First-principles data

Task: estimate the HSE06 result for an In vacancy near the interface of Al2O3 on In-terminated InP(001) (6.5 Å into the InP from interface 1, the upper cation-terminated (001) face of InP against Al2O3, at a site bonded to 4 P) (remark: one site in one model; a metastable level; this method missed its lab check).
Answer: vertical transition level relative to the valence band maximum of InP, q = -2 → -3 1.45 eV, Franck-Condon shift in the final state of the -2 → -3 charge transition 0.43 eV, vertical transition level relative to the valence band maximum of InP, q = -3 → -2 0.76 eV, Franck-Condon shift in the final state of the -3 → -2 charge transition 0.26 eV and ΔQ (-2/-3) 4.6 amu^½ Å